Calculated properties

## Co2Se [Cmcm], on the lattice of Co2Te
r2SCAN+rVV10 results
magnetic moment: 1.08 μB/atom

## ZrCu [No. 8], under uniaxial strain of -4.5% in the [001] direction
PBEsol results
volume: 16.8 Å³/atom

## Zr2Ta2C3 [C2/m]
PBEsol results
remark: without LO-TO splitting
highest zone-center phonon: 685 cm-1

## MnCo2Ni [P4/mmm]
LDA results
remark: not the ground state; doubtful
bulk modulus: 304 GPa